DFT results

compound & symmetry & theory & result \\
\hline
Pb(BF₄)Br & C2/m, monoclinic & r2SCAN+rVV10 & electron DOS effective mass 1.6 mₑ; CB effective density of states at 300 K 5.3e+19 cm⁻³; energy separation to the next conduction band 0.62 eV; effective mass of holes 1.6 mₑ; mdh* 9.5 mₑ; NV (300 K) 7.4e+20 cm⁻³ \\
VWP₂ & Pmc2₁, orthorhombic & DFT (r2SCAN) & formation energy -0.66 eV atom⁻¹ \\